DFT results

formula, space group, case, functional, result, observed
BiW2O6, P4/mmm, -, r2SCAN meta-GGA, calculated density 9.34 g/cm3; energy above the lowest-energy combination of other phases 267 meV per atom; cohesive energy of the solid 5.71 eV atom⁻¹; DOS at EF 0.35 per eV per atom, -
Ag2HgGeF8, P2/m, -, r2SCAN+D4, calculated density 5.88 g/cm3; energy above the lowest-energy combination of other phases 26 meV per atom, -
cotunnite-type lead(II) bromide, Pnma, -, optB86b-vdW, calculated density 6.69 g/cm3; energy above the lowest-energy combination of other phases -345 meV per atom, density 6.66 g/cm³ (given as specific gravity)
MgIn2Te3, I4/mmm, -, r2SCAN+rVV10, calculated density 6.14 g/cm3; energy above the lowest-energy combination of other phases 56 meV per atom; cohesive energy of the solid 3.02 eV atom⁻¹; DOS at EF 0.22 per eV per atom, -
KHoTi2O6, Pm, spin-paired calculation, r2SCAN meta-GGA, calculated density 5.76 g/cm3, -
SrCuO2, Cmcm, -, rev-vdW-DF2, calculated density 5.30 g/cm3; energy above the lowest-energy combination of other phases 10 meV per atom; DOS at EF 0.18 per eV per atom, "density 5.32 g/cm³ (single crystal, X-ray density)"
Rb2TiF6 (rubidium hexafluorotitanate), P6_3mc, -, r2SCAN meta-GGA, calculated density 3.69 g/cm3; energy above the lowest-energy combination of other phases 8 meV per atom; cohesive energy of the solid 4.80 eV atom⁻¹, Rb2TiF6 (P-3m1): density 3.6 g/cm³
Ti3InH, Pm-3m, -, r2SCAN meta-GGA, calculated density 5.97 g/cm3; energy above the lowest-energy combination of other phases -15 meV per atom; cohesive energy of the solid 4.08 eV atom⁻¹; DOS at EF 0.81 per eV per atom, -
Mg4HfAl3B4, P-6m2, -, r2SCAN meta-GGA, calculated density 3.78 g/cm3; energy above the lowest-energy combination of other phases 76 meV per atom; cohesive energy of the solid 4.31 eV atom⁻¹; DOS at EF 0.26 per eV per atom, -
Zr2Rh, C2/m, -, r2SCAN meta-GGA, calculated density 7.97 g/cm3; energy above the lowest-energy combination of other phases 7 meV per atom; cohesive energy of the solid 6.19 eV atom⁻¹; DOS at EF 1.16 per eV per atom, -
Rb2PtH3I3, P31m, -, r2SCAN+rVV10, calculated density 4.79 g/cm3; energy above the lowest-energy combination of other phases 18 meV per atom; cohesive energy of the solid 2.91 eV atom⁻¹, -
Ca4N2S, Fd-3m, -, r2SCAN meta-GGA, calculated density 2.43 g/cm3; cohesive energy of the solid 4.33 eV atom⁻¹, -